Si(100)-2×1 surface saturated with H–Si–Si–OH dimers, all oriented the same way within a row, C atom (bonded to 3 H and C; one of 3 alike) of intact adsorbed GaEt3, at a coverage of 0.85/nm²
functional: HSE06 ΔSCF on r2SCAN+rVV10 geometries
remark: its lab check passed, but had no case like this
C 1s XPS binding energy referred to the vacuum level of the surface before adsorption and calibrated to a single measured peak: 288.79 eV

aqueous cleavage of the Si-H bond of Si(SiH3)(NH2)(OH)-H (a cluster model of silicon with nitrogen) by OH⁻, microsolvated by 3 extra waters, 1 mol/L etchant, associative route
functional: PBE0-D3(BJ)/SMD//B3LYP-D4
remark: this method missed its lab check; the change with temperature is unreliable
log10 k (Eyring, per bond, k in s⁻¹, 80 °C, 1 M etchant): 5.0

amorphous HfO2 with 6.7 OH/nm², reaction O-H* + Hf(NMe2)4 → O-Hf(NMe2)3* + HNMe2 (Hf(NMe2)4 = tetrakis(dimethylamido)hafnium) at a full inhibitor layer of butylphosphonic acid (bound by BuPO3H2 + OH* → PC4H10O3* + H2O; 3.3 per nm²), A = 1.19 nm², P = 10 Pa
functional: transition-state theory on ωB97M-V//r2SCAN+rVV10
remark: not checked against measurements; from a constrained structure, not a true saddle; one patch of a glass that a learned potential made; with estimated vibrations
log10 of the net turnover frequency in s⁻¹ at 150 °C, neglecting competing reactions: -20.0
log10 of the net turnover frequency in s⁻¹ at 250 °C, neglecting competing reactions: -17.6
log10 of the net turnover frequency in s⁻¹ at 350 °C, neglecting competing reactions: -15.9

gaseous SiHCl(CH3)2
functional: ωB97X-D3(BJ)
dipole moment: 2.20 D

HfO2:Y (Pca2₁, 6.25% cation-site substitution, 1.56% of O sites vacant for charge balance), fully relaxed, one Hf30Y2O63 SQS, uniform switching through the tetragonal P4_2/nmc structure
functional: PBEsol
remark: the tetragonal structure is distorted
½ΔP on switching, c-axis component: 49.5 μC cm⁻²

vapor-phase ligand metathesis of TiBr4 with Zn(C2H5)2 giving Ti(C2H5)Br3 and Zn(C2H5)Br
functional: ωB97M-V//ωB97X-D3(BJ)
remark: not checked against measurements
ΔrH(298 K): -41.2 kJ mol⁻¹
free enthalpy of reaction ΔrG at 100 °C and 1 bar: -48.1 kJ mol⁻¹
free enthalpy of reaction ΔrG at 200 °C and 1 bar: -50.3 kJ mol⁻¹
free enthalpy of reaction ΔrG at 300 °C and 1 bar: -52.5 kJ mol⁻¹
free enthalpy of reaction ΔrG at 400 °C and 1 bar: -54.8 kJ mol⁻¹

the gas-phase dissociative ionization e⁻ + TaH2F3 → TaH2F2 + F⁺ + 2 e⁻
functional: B2GP-PLYP-D3(BJ)//ωB97X-D3(BJ)
remark: not checked against measurements
0 K thermochemical limit for the reaction: 23.17 eV

the second transition state in the aqueous cleavage of the Si-O bond of Si(CH3)2(OH)-OSiH3 (a cluster model of a low-k organosilicate) by acid hydrolysis with H3O⁺, 3 further explicit waters, etchant at 1 mol/L, associative path; at this point: Si-O breaks and H transfer
functional: B3LYP-D4/C-PCM
Si–O_LG distance (LG: leaving group): 2.237 Å
magnitude of the unstable-mode frequency: 68 1/cm